Simulation summary

Compound; Space group; System; Theory; Remark; Result
GaN; -; copper incorporated on the gallium sublattice, charge 0, spin 1, about Cs symmetry, nucleus: Ga with 4 N at 1.94 to 1.96 Å, 3.23 Å from the atom with the most spin; DD-PBE0 on HSE06 geometries; -; Voronoi spin population of the atom 0.002 electrons
beta-Si3N4; -; oxygen incorporated on the nitrogen sublattice, charge -2, spin 1/2, on the N site with 3 Si at a mean 1.74 Å, about C1 symmetry, nucleus: Si with 3 N at 1.80 to 1.84 Å, 2.72 Å from the atom with the most spin; HSE06; this charge is never the stable one; "Voronoi spin population of the atom 0.171 electrons; l = 0 projected spin population in the atom's PAW sphere -0.013 electrons; p contribution to the site's PAW-sphere spin magnetisation 0.027 electrons; d-orbital spin population in the atom's PAW sphere 0.031 electrons"
diamond cubic Si; Fd-3m; Ga on Si's site next to Zn on Si's site, charge 0, spin 1/2, about Cs symmetry, nucleus: Si with 3 Si at 2.34 to 2.37 Å and 1 Ga at 2.38 Å, 4.53 Å from the atom with the most spin, mean of 2 alike; PBEsol on HSE06 geometries; probably depends on the cell's size; Voronoi spin population of the atom 0.018 electrons
m-HfO2; -; nickel incorporated on the hafnium sublattice, charge 0, spin 1, about C1 symmetry, nucleus: Hf with 7 O at 2.04 to 2.25 Å, 3.82 Å from the atom with the most spin; HSE06; the ground state is unsure; "Voronoi spin population of the atom -0.011 electrons; p contribution to the site's PAW-sphere spin magnetisation -0.001 electrons; d-orbital spin population in the atom's PAW sphere -0.011 electrons"
ZnO; -; defect pair of silicon incorporated on the zinc sublattice and a zinc vacancy defect, charge +1, spin 1/2, about C1 symmetry, nucleus: Zn with 4 O at 1.97 to 1.98 Å, 3.56 Å from the atom with the most spin; PBEsol on HSE06 geometries; -; Voronoi spin population of the atom 0.003 electrons
HfZrO4; No. 7; interstitial nitrogen, polar orthorhombic phase, Hf and Zr in alternate (001) planes, charge -2, spin 1/2, about C1 symmetry, nucleus: O with 2 Zr at 2.03 to 2.61 Å and 2 Hf at 2.08 to 2.15 Å, 2.55 Å from the atom with the most spin; r²SCAN on HSE06 geometries; this charge is never the stable one; Voronoi spin population of the atom 0.026 electrons
zinc-blende SiGe; No. 216; copper incorporated on the silicon sublattice, an ordered alloy, charge 0, spin 1/2, about Cs symmetry, nucleus: Ge with 1 Cu at 2.39 Å and 3 Si at 2.39 to 2.40 Å, with the most spin; DD-PBE0 on HSE06 geometries; "not the lowest state that a search found; not HSE06's ground state; probably depends on the cell's size; a mean over unlike nuclei or directions; sensitive to the k-mesh"; Voronoi spin population of the atom 0.177 electrons
4H-SiC; P63mc; As on Si's site next to a vacancy of Si, 4H polytype, charge -2, spin 1/2, on the quasi-cubic site of Si and the quasi-cubic site of Si, about C1 symmetry, nucleus: Si with 4 C at 1.83 to 1.90 Å, 1.83 Å from the atom with the most spin; HSE06; -; "Voronoi spin population of the atom 0.006 electrons; l = 0 projected spin population in the atom's PAW sphere -0.004 electrons; p contribution to the site's PAW-sphere spin magnetisation -0.008 electrons; d-orbital spin population in the atom's PAW sphere 0.011 electrons"
InGaZnO4; No. 10; defect pair of tungsten incorporated on the indium sublattice and an indium vacancy defect, Ga and Zn ordered in rows, charge +2, spin 1, on the In site with 6 O at a mean 2.19 Å and the In site with 6 O at a mean 2.19 Å, about C2 symmetry, nucleus: O with 2 Ga at 1.87 to 2.20 Å and 2 Zn at 1.97 Å, 2.94 Å from the atom with the most spin, mean of 2 alike; r²SCAN on HSE06 geometries; -; Voronoi spin population of the atom 0.054 electrons
Ge; -; defect pair of a germanium vacancy and interstitial oxygen, at the measured lattice, charge -1, spin 1/2, about Cs symmetry, nucleus: Ge with 4 Ge at 2.47 to 2.55 Å, 2.55 Å from the atom with the most spin; HSE06; "probably depends on the cell's size; sensitive to the k-mesh"; "Voronoi spin population of the atom 0.051 electrons; l = 0 projected spin population in the atom's PAW sphere 0.009 electrons; p contribution to the site's PAW-sphere spin magnetisation 0.016 electrons; d-orbital spin population in the atom's PAW sphere 0.002 electrons"
β-Ga2O3; C2/m; F on O's site next to a vacancy of Ga, charge +1, spin 3/2, on the Ga site with 4 O at a mean 1.84 Å and the O site with 3 Ga at a mean 1.91 Å, about Cs symmetry, nucleus: F with 2 Ga at 1.96 Å, part of the defect, 3.06 Å from the atom with the most spin; HSE06; the ground state is unsure; "Voronoi spin population of the atom 0.003 electrons; p contribution to the site's PAW-sphere spin magnetisation 0.003 electrons"
cubic Y2O3; -; fluorine incorporated on the oxygen sublattice, charge 0, spin 1/2, about C1 symmetry, nucleus: Y with 5 O at 2.21 to 2.37 Å and 1 F at 2.60 Å, with the most spin; r²SCAN on HSE06 geometries; this charge is never the stable one; Voronoi spin population of the atom 0.225 electrons
α-quartz SiO2; -; germanium incorporated on the silicon sublattice, charge -1, spin 1/2, about C1 symmetry, nucleus: Si with 4 O at 1.60 to 1.64 Å, 2.97 Å from the atom with the most spin; r²SCAN on HSE06 geometries; a lower, rearranged state exists; Voronoi spin population of the atom 0.003 electrons
cubic In2O3; -; manganese incorporated on the indium sublattice, charge +1, spin 3/2, on the In site with 6 O at a mean 2.18 Å, about S6 symmetry, nucleus: Mn with 6 O at 1.96 Å, part of the defect and with the most spin; DD-PBE0 on HSE06 geometries; -; Voronoi spin population of the atom 3.114 electrons
rutile SnO2; No. 136; nitrogen incorporated on the oxygen sublattice, charge 0, spin 1/2, about C2v symmetry, nucleus: Sn with 5 O at 2.03 to 2.07 Å and 1 N at 2.10 Å, 2.1 Å from the atom with the most spin; PBEsol on HSE06 geometries; -; Voronoi spin population of the atom -0.004 electrons